DFT results

(101) surface of α-cristobalite SiO2 with 4.9 Q³ silanols/nm², band of the antisymmetric deformation of CH3 bonded to C (mixed with the scissor of CH2 bonded to C and N; 4 modes per cell) at the reacting site after the step O-SiMe3* + SiH2(NEt2)2 → O-SiH2(NEt2)* + SiMe3(NEt2) (earlier: SiMe3(NMe2) binds at O-H and loses NMe2 as HNMe2), 1.6 nm² supercell / PBEsol (remark: not checked against measurements; the product may have lower forms) / absolute IR intensity A per cell (E-field perpendicular to the surface) 5.4 km/mol